Calculated properties

HSE06 ΔSCF run on SiO2 layer on the (110) surface of silicon, Si atom (bonded to 3 Si at 2.36 to 2.49 Å; 2.1 Å from the defect's centre; 7.0 Å into the Si from the interface) at a Si vacancy (charge 0; 6.7 Å into the Si from the interface) in a stack (remark: atoms' shifts narrowly missed their lab check; one small model of the interface; the frozen core made Si's shifts 12% too large in test molecules) finished: ΔBE(Si 2p) vs. the interior mean of defect-free Si = 0.10 eV
HSE06 ΔSCF on r2SCAN geometries run on diamond cubic Si, complex of Ge on a lattice site and a F interstitial defect (Ge(Si)–F(i)), charge -1, atom: Si with 1 F at 1.88 Å, 3 Si at 2.37 Å and 1 Ge at 2.48 Å, 1.9 Å from the defect (remark: such values missed their lab check; one k-point can split like atoms by about 0.3 eV; the frozen core may make Si's shifts 10 to 20% too large) finished: Si 2p XPS chemical shift relative to the defect-free host = -0.03 eV